Computed values

formula & case & method & remark & log10 of the unblocked reaction probability per gas-surface encounter at 300 °C (no blocking by the layer) \\
\hline
reaction Ir(C2H4)2(acac)* → Ir(C2H4)(acac)* + C2H4* on Ir(111) precovered with 7.4 O per nm² & 1.61 nm² cell, acac: acetylacetonate & harmonic transition-state theory on RPBE//rev-vdW-DF2 & any barrier to entering the layer is left out; may be too fast, as any rise to the separated fragments isn't counted & -27.4 \\
reaction HI* → H* + I* on Ru(0001) precovered with 1.3 PhEt per nm² & 1.59 nm² cell, PhEt: ethylbenzene & harmonic transition-state theory on optB88-vdW//rev-vdW-DF2 & the same calculation in rev-vdW-DF2 missed its lab check on clean surfaces' barriers; any barrier to entering the layer is left out & 0.0 \\
the reaction N2H4* → NH2NH* + H* on Mo(321) precovered with 2.4 (Cp) per nm² & 1.67 nm² cell & harmonic transition-state theory on RPBE//rev-vdW-DF2 & the layer has a lower arrangement that the search missed; any barrier to entering the layer is left out & -3.1 \\
the reaction H2O* → OH* + H* on Rh(211) precovered with 1.7 (EtCp) per nm² & 1.78 nm² cell & harmonic transition-state theory on rev-vdW-DF2 & this method missed its lab check on clean surfaces' barriers; any barrier to entering the layer is left out & -2.3 \\
reaction Ni(iPr-amd)2* → Ni(CH3CH(CH2)NC(CH3)NCH(CH3)CH3)(iPr-amd)* + H* on Al/Ni-terminated NiAl(110) precovered with 0.6 iPr-amd per nm² & 1.64 nm² cell, iPr-amd: N,N'-diisopropylacetamidinate & harmonic transition-state theory on RPBE//rev-vdW-DF2 & any barrier to entering the layer is left out; may be too fast, as any rise to the separated fragments isn't counted & -35.6 \\